Computed values

We ran r²SCAN+rVV10 on the potassium copper neptunium chloride K3Cu2NpCl9 (C2/m, no. 12) and found that its absolute value of the spin moment μS at the Cu site (SOC included) is 0.19 Bohr magnetons and its absolute value of the spin moment μS at the Np site (SOC included) is 3.16 Bohr magnetons.

We ran r2SCAN on the calcium copper mercury fluoride CaCuHg2F8 (P-1, no. 2) and found that its absolute value of the spin moment μS at the Cu site (SOC included) is 0.76 Bohr magnetons and its net spin magnetic moment including spin–orbit interaction is 1.00 μB per formula unit.

We ran r²SCAN+rVV10 on CaEuH2I2 (P4mm) and found that its absolute value of the spin moment μS at the Eu site (SOC included) is 6.66 Bohr magnetons and its net spin magnetic moment including spin–orbit interaction is 6.98 μB per formula unit.

When the strontium neptunium nitride Sr5NpN5 (C2, no. 5) is calculated with r2SCAN, the absolute value of the spin moment μS at the Np site (SOC included) is 1.12 Bohr magnetons.